Simulation summary

Task: estimate the PET-OMat-S (machine-learned potential) result for a substitutional Zn impurity at the In site in AuInTe₃Zr in P1̄, No. 2 (1 in every 6 substituted).
Answer: substitution energy 0.89 eV

Task: estimate the SOGGA11 result for a substitutional Au impurity at the Rh site in PtRh₂Zr₅ in Fmmm, No. 69 (1 in every 8 substituted) (remark: doubtful: it includes the strain energy of another functional's geometry).
Answer: substitution energy 0.53 eV

Q: What does DFT-LDA give for a substitutional Cd impurity at the Sb site in a sheet of Cu₂S₅Sb₂ (1 in every 8 substituted) (remark: doubtful: it includes the strain energy of another functional's geometry)?
A: The substitution energy is 1.19 eV.

Task: estimate the BEEF-vdW result for a substitutional Ru impurity at the In site in thortveitite-type Ge₂In₂O₇ in C2/m, No. 12 (1 in every 6 substituted) (remark: doubtful: it includes the strain energy of another functional's geometry).
Answer: substitution energy 3.20 eV

Task: estimate the DFT (r2SCAN) result for a substitutional Cr impurity at the Mg site in akimotoite (MgO₃Si) (1 in every 8 substituted) (remark: doubtful: the run may have ended in a false, metastable or unconverged electronic or spin state).
Answer: substitution energy 3.58 eV

Q: What does hybrid DFT (HSE06) give for a substitutional Ag impurity at the Ni site in CuAl2-type NiTa₂ in I4/mcm, No. 140 (1 in every 8 substituted) (remark: doubtful: it includes the strain energy of another functional's geometry)?
A: The substitution energy is 2.45 eV.

Task: estimate the hybrid DFT (HSE06) result for a substitutional As impurity at the Se site (site 1 of 2) in Se₂Ta₂Te₄W in P3m1, No. 156 (1 in every 8 substituted) (remark: doubtful: it includes the strain energy of another functional's geometry).
Answer: substitution energy 1.09 eV

Q: What does WC give for a substitutional Bi impurity at the Hg site in HgTe in P3₂21, No. 154 (1 in every 12 substituted) (remark: doubtful: it includes the strain energy of another functional's geometry)?
A: The substitution energy is 0.15 eV.